Calculated properties

Q: What does r2SCAN+rVV10 give for the reaction Nb-O + HCl → Nb-Cl + H-O of one molecule with one Nb-O bond in vitreous Nb2O5 (in the absence of the molecule, at one typical unreacted 1.9 Å bond, where the Nb to be attacked has 6 O ligands and the leaving O binds 3 Nb at 106° and 131° to that bond) (remark: a learned potential made the glass)?
A: The net Bader charge of the niobium atom under attack is 2.82 e and the q_Bader(leaving O) is -1.20 e.